{"formula": "monoclinic HfO2", "sg": "#14", "case": "Va(O)-Va(O) pair, charge +1, spin 1/2, on the O site with 4 Hf at a mean 2.20 Å and the O site with 3 Hf at a mean 2.08 Å, about C1 symmetry, nucleus: Hf with 5 O at 2.02 to 2.16 Å, 4.06 Å from the atom with the most spin", "xc": "r2SCAN on HSE06 geometries", "remark": "hardly checked against measurements for such a metal; the orbital term is left out, and may be large; the isotropic part lacks core polarization", "¹⁷⁷Hf isotropic hyperfine parameter a_iso [MHz]": 42.4, "b(¹⁷⁷Hf) in A∥ = a + 2b [MHz]": 6.66}